Relaxed structures from a DFT study of an O vacancy near the interface of amorphous Al2O3 on bixbyite In2O3(001)

They can include metastable forms and reference structures, such as a clean host or a free molecule. Learned potentials proposed many of the starting structures, and made any amorphous part.

A periodic cell (Al88In96O275), relaxed in HSE06:
459
Lattice="10.1571 10.1571 0 -10.1571 10.1571 0 0 0 26.5713" pbc="T T T"
O -0.64 3.195 0.022
O -8.766 11.212 0.108
O -3.76 3.931 0.207
O 1.899 4.455 0.158
O 1.94 14.648 0.27
O 3.847 9.414 0.355
O -6.408 9.303 0.612
In 2.653 7.741 1.039
In 0.083 4.919 1.078
In -7.583 7.608 1.071
In 0.193 9.845 1.091
In 0.069 15.046 1.096
In -2.335 2.657 1.169
In 2.735 2.875 1.249
In -2.528 7.707 1.161
In 7.593 7.671 1.19
In -2.34 12.815 1.15
In 2.717 12.91 1.235
In -4.192 14.912 1.248
In 0.105 19.951 1.197
In -4.809 5.392 1.291
In -4.907 10.629 1.305
In 5.265 10.668 1.259
O 1.14 6.414 2.139
O -3.852 9.012 2.133
O 6.292 9.027 2.123
O -0.9 11.394 2.1
O -0.915 1.223 2.174
O -5.924 14.206 2.219
O 1.141 16.531 2.186
O 4.184 14.144 2.253
O -6.176 6.694 2.397
O 1.665 9.173 2.426
O -1.431 4.108 2.5
O -3.366 6.302 2.537
O 3.892 6.845 2.471
O -1.094 8.647 2.482
O -8.524 9.112 2.495
O -6.547 11.499 2.537
O -1.136 18.76 2.536
O 3.646 11.446 2.555
O -1.339 14.286 2.556
O -3.365 16.419 2.55
O 1.37 3.656 2.679
O -3.723 11.759 2.699
O 6.456 11.831 2.653
O 1.391 13.721 2.685
In 2.692 5.276 3.317
In -2.346 10.236 3.357
In 7.773 10.249 3.378
In 2.636 15.328 3.366
In 5.456 7.683 3.646
In -0.185 2.668 3.695
In -4.652 7.717 3.686
In 0.462 7.732 3.667
In -0.181 12.807 3.712
In 0.454 17.881 3.722
In -5.269 12.809 3.779
In 4.897 12.797 3.781
In -7.52 10.29 4.002
In 2.652 10.284 4.015
In -2.374 5.195 4.079
In -2.354 15.361 4.112
O 1.329 1.686 4.837
O -1.071 6.787 4.814
O -6.167 8.702 4.756
O 3.995 8.722 4.794
O -3.721 13.805 4.831
O 6.428 13.809 4.837
O 3.65 4.114 4.91
O 1.707 6.338 4.894
O -3.385 9.149 4.868
O 6.753 9.145 4.862
O -1.415 11.4 4.88
O 8.727 11.407 4.9
O 1.341 11.836 4.858
O 3.65 14.259 4.938
O 1.716 16.48 4.906
O -1.059 16.94 4.86
O -3.848 6.407 5.248
O 1.233 9.088 5.216
O -0.96 4.013 5.274
O 6.307 6.412 5.251
O -8.911 9.092 5.258
O -6.087 11.463 5.28
O 4.084 11.474 5.296
O -0.956 14.161 5.311
In 0.138 0.483 6.241
In -2.391 2.675 6.243
In 2.669 2.693 6.229
In 0.15 5.57 6.23
In -7.491 7.757 6.233
In -2.415 7.754 6.226
In 2.661 7.759 6.222
In 7.725 7.762 6.23
In -4.942 9.946 6.209
In 5.212 9.941 6.217
In 0.145 10.631 6.239
In -2.393 12.826 6.243
In -4.948 15.034 6.245
In 2.681 12.834 6.255
In 5.213 15.032 6.255
In 0.147 15.718 6.268
O 1.262 4.036 7.213
O -6.066 6.422 7.207
O 4.087 6.42 7.205
O -0.988 9.1 7.183
O -3.832 11.497 7.182
O 6.326 11.5 7.191
O 1.272 14.186 7.229
O -0.997 19.264 7.186
O -6.519 9.19 7.549
O -3.363 4.108 7.567
O -1.43 6.346 7.562
O -3.758 8.738 7.628
O 6.394 8.742 7.638
O 3.627 9.186 7.561
O -8.45 11.431 7.588
O 1.705 11.421 7.599
O -3.37 14.264 7.565
O -1.438 16.511 7.576
O -1.048 1.717 7.66
O 1.327 6.801 7.655
O -1.049 11.862 7.653
O -6.143 13.806 7.674
O 4.023 13.809 7.691
O 1.329 16.955 7.667
In 2.678 5.234 8.437
In -2.416 10.308 8.405
In 7.741 10.314 8.409
In 2.683 15.389 8.449
In 0.492 2.698 8.769
In -5.301 7.785 8.757
In -0.211 7.775 8.764
In 4.849 7.783 8.757
In 0.489 12.847 8.774
In -4.592 12.854 8.776
In 5.573 12.852 8.786
In -0.216 17.939 8.767
In -2.392 5.239 9.098
In -7.483 10.319 9.105
In 2.677 10.315 9.117
In -2.399 15.398 9.099
O -3.746 6.82 9.837
O 6.408 6.823 9.839
O -1.041 3.667 9.878
O 1.322 8.755 9.889
O -1.438 9.207 9.931
O 8.72 9.214 9.934
O -3.371 11.441 9.934
O 6.792 11.443 9.946
O -6.146 11.886 9.931
O 4.015 11.885 9.937
O -1.044 13.824 9.866
O 1.323 18.918 9.887
O 1.705 4.126 9.984
O 3.626 6.382 9.966
O 1.705 14.281 9.99
O 3.632 16.542 9.969
O -3.788 4.067 10.309
O -0.968 6.432 10.332
O -6.076 9.154 10.314
O 4.084 9.152 10.324
O -3.796 14.221 10.304
O -0.97 16.593 10.336
O 1.252 1.366 10.354
O 1.255 11.52 10.361
In -2.371 2.721 11.284
In 2.676 2.688 11.341
In 0.141 4.885 11.303
In -4.905 5.613 11.283
In 5.247 5.613 11.278
In -7.477 7.827 11.299
In -2.434 7.792 11.273
In 2.68 7.824 11.3
In 7.722 7.801 11.273
In 0.117 9.997 11.294
In -4.966 10.692 11.318
In 5.195 10.694 11.326
In 2.68 12.845 11.346
In -2.377 12.873 11.271
In 0.139 15.044 11.298
In 0.115 20.164 11.296
O -3.87 9.142 12.215
O 6.292 9.151 12.225
O -6.026 14.203 12.161
O 4.134 14.205 12.165
O 1.235 6.435 12.348
O 1.237 16.594 12.348
O -0.978 1.385 12.376
O -0.985 11.532 12.358
O -1.396 4.131 12.649
O -3.355 6.374 12.604
O -1.064 8.774 12.627
O -8.476 9.205 12.649
O 1.681 9.198 12.648
O -3.74 11.971 12.621
O 6.422 11.982 12.63
O -1.403 14.282 12.625
O -3.357 16.535 12.595
O -1.064 18.944 12.626
O -6.127 6.884 12.681
O 4.032 6.885 12.68
O 1.359 13.819 12.745
O 1.363 3.662 12.751
O -6.538 11.478 12.839
O 3.63 11.477 12.841
In 2.741 5.28 13.378
In -2.482 10.293 13.406
In 7.679 10.307 13.422
In 2.738 15.437 13.38
In 0.392 7.758 13.782
In -5.237 12.903 13.838
In 4.928 12.911 13.847
In 0.395 17.928 13.776
In -0.161 2.75 13.92
In -4.644 7.761 13.922
In 5.523 7.762 13.918
In -0.166 12.894 13.896
In -2.278 15.482 14.131
In -2.271 5.328 14.153
In -7.598 10.237 14.271
In 2.569 10.229 14.263
O 3.865 4.289 14.804
O 3.837 14.421 14.806
O -1.229 17.153 14.842
O -1.232 6.997 14.871
O -3.176 8.973 14.858
O 6.991 8.975 14.864
O -5.994 9.077 14.979
O 4.18 9.076 14.982
O -3.438 13.743 15.045
O 1.071 1.437 15.076
O -3.417 3.602 15.085
O 1.067 11.578 15.051
O 6.129 6.168 15.239
O 2.159 6.3 15.234
O -1.477 11.294 15.17
O 8.688 11.304 15.195
O -4.363 11.423 15.195
O 5.816 11.445 15.199
O 2.17 16.456 15.245
O -4.031 6.172 15.251
O -0.813 14.328 15.311
O -0.786 4.182 15.356
O 1.113 8.918 15.405
O 1.108 19.081 15.416
Al -2.902 12.177 15.749
Al 7.272 12.19 15.789
Al -2.166 8.089 15.931
Al 8.015 8.084 15.921
Al -0.005 0.193 16.081
Al -5.388 10.323 16.079
Al -0.012 10.348 16.061
Al 4.792 10.335 16.065
O 3.345 11.338 16.244
Al -4.136 14.901 16.215
Al -4.114 4.764 16.25
Al 3.096 4.972 16.273
O -6.814 11.352 16.27
Al 3.067 15.1 16.277
O 1.645 3.908 16.428
O 1.606 14.043 16.386
Al 1.724 7.34 16.637
Al 1.921 2.122 16.729
Al 0.095 4.795 16.738
Al 1.92 12.268 16.697
Al 0.058 14.943 16.693
Al 1.683 17.457 16.656
O -1.013 9.073 16.889
O -1.009 19.231 16.896
O -5.517 14.27 17.118
O 4.647 14.279 17.118
O 0.184 6.528 17.203
O 0.119 16.672 17.171
O -3.104 7.632 17.346
O 7.079 7.628 17.337
O -2.692 15.04 17.347
O -2.68 4.906 17.397
O 0.648 1.093 17.522
O 5.634 9.964 17.543
O 0.618 11.275 17.494
O -2.845 12.239 17.512
O 2.996 6.222 17.595
O -4.591 9.916 17.572
O 7.341 12.261 17.558
O 2.851 16.282 17.642
O 1.482 8.574 17.951
O 1.466 18.655 18.002
Al -0.262 8.154 18.31
O -0.384 14.115 18.293
Al -0.299 18.291 18.323
Al -2.13 3.515 18.424
O -0.356 3.988 18.361
Al -2.572 6.356 18.388
O 2.461 12.971 18.442
Al -2.145 13.643 18.374
Al -2.626 16.468 18.372
O 2.433 2.814 18.498
Al 5.903 8.389 18.508
Al -4.302 8.329 18.568
Al -6.004 13.399 18.557
Al 4.182 13.382 18.552
Al -3.636 11.005 18.67
Al 6.542 11.02 18.712
O -6.007 8.003 18.974
O 4.197 8.17 18.954
Al 0.748 10.904 19.229
Al 3.678 6.394 19.306
O 6.067 6.565 19.28
Al -7.558 8.711 19.325
Al 2.604 8.79 19.279
Al -9.371 10.873 19.257
O -5.124 12.021 19.332
Al 1.108 13.776 19.331
Al 1.111 3.596 19.448
O -3.926 6.63 19.418
O -1.248 6.988 19.41
O 5.019 11.994 19.37
Al 3.349 16.382 19.403
O -1.306 17.108 19.403
O 6.873 9.434 19.561
O -3.316 9.453 19.559
O -0.395 9.552 19.574
O -0.383 19.698 19.573
O -3.215 3.926 19.726
O 4.229 4.601 19.655
O -7.669 10.414 19.743
O 2.442 10.486 19.693
O -3.215 14.119 19.673
O 4.302 14.742 19.658
O 7.73 11.623 20.049
O -2.385 11.663 19.969
O 2.153 7.299 20.1
O 0.309 12.383 20.146
O 0.297 2.18 20.172
O 1.903 15.059 20.242
O 2.113 17.505 20.307
O 1.842 4.765 20.57
Al -4.224 5.329 20.591
Al -1.902 9.862 20.612
Al 8.295 9.859 20.622
Al -4.237 15.495 20.59
Al -6.211 11.179 20.741
Al 3.913 11.194 20.76
Al -3.666 12.77 20.815
Al 6.494 12.737 20.92
O -5.879 6.288 21.219
O 4.32 6.321 21.16
Al -1.653 6.819 21.197
Al -1.556 16.951 21.215
Al 3.619 4.253 21.444
Al 1.562 6.34 21.444
Al 3.682 14.408 21.416
Al -0.909 12.44 21.518
O -7.065 12.607 21.452
O 3.08 12.651 21.508
Al -0.875 2.284 21.577
O -4.528 11.362 21.588
O -2.871 5.705 21.734
O 8.021 8.406 21.742
O 3.62 9.547 21.69
O 5.52 11.399 21.727
O -4.716 14.108 21.745
O -2.835 15.857 21.661
Al 1.692 16.346 21.653
O -2.276 8.404 21.761
O -6.365 9.555 21.837
O 5.445 14.115 21.787
O -0.151 6.176 21.922
O -0.98 10.711 21.983
O 9.223 10.713 22.003
O -0.082 16.287 21.98
O -2.386 2.969 22.109
Al 4.023 7.772 22.145
O -2.44 13.08 22.092
Al -6.155 7.759 22.209
O 0.196 3.402 22.511
O 0.121 13.555 22.487
O 2.389 7.309 22.73
O 2.482 14.842 22.685
Al 1.806 13.025 22.814
Al 1.867 2.803 22.862
O 2.424 17.533 22.88
O 2.769 4.424 23.028
O -8.609 11.103 22.969
O 1.482 11.144 22.995
Al -3.24 4.237 23.093
Al -3.247 14.417 23.051
O 5.343 8.035 23.186
Al 7.002 8.432 23.236
Al 2.932 10.157 23.183
Al -0.229 4.984 23.316
Al -3.202 8.303 23.318
Al -7.08 10.299 23.272
Al -4.179 11.412 23.281
Al 0.038 0.099 23.396
Al -0.013 10.243 23.393
Al -0.184 15.132 23.384
O -4.914 7.757 23.492
Al 5.725 11.352 23.474
O 0.144 8.584 23.939
O -3.202 10.042 23.94
O -5.894 11.44 23.895
O 6.972 10.116 23.954
O 0.21 18.778 24.001
O -1.729 4.71 24.13
O 4.101 11.074 24.119
O -1.756 14.923 24.101
O -4.083 15.645 24.054
O -4.028 5.408 24.176
O -3.921 12.909 24.186
O 6.137 12.903 24.168
O 0.861 5.829 24.449
O -2.185 7.432 24.434
O -2.186 17.687 24.402
Al 1.817 7.6 24.479
O 2.587 9.242 24.597
O 1.616 13.329 24.592
O 0.861 16.037 24.553
Al 1.819 17.895 24.559
O 1.642 2.969 24.663
O -7.454 9.409 24.698
O -0.675 1.045 24.774
O -0.7 11.217 24.769
Al -5.325 6.33 24.921
Al 2.321 4.743 24.985
Al -5.473 12.793 25.041
Al 4.795 5.897 25.136
Al -2.662 16.127 25.1
Al -2.643 5.858 25.217
Al 2.317 15.028 25.156
O 3.177 6.563 25.281
O 4.1 14.718 25.309
O 4.131 4.238 25.403
Al -0.649 7.788 25.389
Al -2.237 10.493 25.404
Al 7.934 10.509 25.399
Al -0.663 17.985 25.416
O 3.143 16.945 25.454
Al 0.403 2.205 25.644
Al 0.456 12.393 25.565
Al 5.24 13.385 25.6
Al 3.225 10.554 25.732
Al -7.248 10.394 26.142
O -4.119 6.691 26.309
O 0.97 7.991 26.272
O -1.483 9.153 26.328
O 0.944 18.258 26.328
O 6.076 6.362 26.354
O 8.632 9.158 26.362
O -6.166 11.857 26.409
O 4.193 12.105 26.437
O -1.35 6.349 26.517
O -3.283 11.254 26.543
O 1.571 11.278 26.491
O 6.926 11.291 26.547
O -1.359 16.545 26.485
O -0.602 13.34 26.565
